Crystal & Space group & System & Method & Calculated band-gap energy [eV] \\
\hline
InSrGeH & P3m1, no. 156 & in the SrInSnH lattice & HSE06 hybrid DFT & 0.46 \\